Cu (Fm-3m), ordered alloy with Sb on 1 of 16 Cu sites, neutral Cu15Sb cell of symmetry Im-3m, in tension along [110], other stresses relaxed by r2SCAN => tensile Cauchy stress σ at a strain of 1% 1.14 GPa, tensile Cauchy stress σ at a strain of 2.5% 2.46 GPa, tensile Cauchy stress σ at a strain of 5% 3.65 GPa, tensile Cauchy stress σ at a strain of 6.2% 3.95 GPa, tensile Cauchy stress σ at a strain of 7.5% 4.02 GPa, tensile Cauchy stress σ at a strain of 8.1% 3.98 GPa
AlFe (Pm-3m), in tension along [100], other stresses relaxed by PBEsol => tensile Cauchy stress σ at a strain of 1% 1.86 GPa, tensile Cauchy stress σ at a strain of 2.5% 4.47 GPa, tensile Cauchy stress σ at a strain of 5% 8.30 GPa
NV (Fm-3m), in tension along [111], other stresses relaxed by PBEsol (remark: in r2SCAN the structure is unstable, or nearly so, even before it's strained) => tensile Cauchy stress σ at a strain of 45% 112.4 GPa, tensile Cauchy stress σ at a strain of 47.5% 113.7 GPa, tensile Cauchy stress σ at a strain of 50% 114.5 GPa, tensile Cauchy stress σ at a strain of 52.5% 114.7 GPa, tensile Cauchy stress σ at a strain of 55% 114.0 GPa, tensile Cauchy stress σ at a strain of 57.5% 112.0 GPa